DFT results

With DFT (r2SCAN), we obtain for CrMnSb2O8 (Cmmm) a cell volume per atom of 11.0 Å³ per atom. Calculations on Co5Al6 (Immm) with DFT (r2SCAN) yield a D(E) averaged from about 0.4 eV below to about 0.4 eV above EF of 0.396 states/eV per atom, a G_VRH of 115.9 GPa, an E_VRH of 284.7 GPa, a Poisson's ratio (Voigt–Reuss–Hill average) of 0.228, a polycrystalline P-wave velocity of 7.611 km/s and a polycrystalline transverse sound velocity of 4.517 km/s. Calculations on V2CrMo3Mn6 (I4mm) (under an applied pressure of 1.5 GPa) with DFT (PBEsol) yield a cell volume per atom of 12.0 Å³ per atom. Calculations on Ta2Al3Ti2 (R-3m) with EAM (force field) yield a G_VRH of 28.11 GPa, an E_VRH of 77.67 GPa, a second-order elastic constant C11 of 161.9 GPa, a second-order elastic constant C12 of 86.54 GPa, a second-order elastic constant C13 of 73.90 GPa and a second-order elastic constant C33 of 193.1 GPa.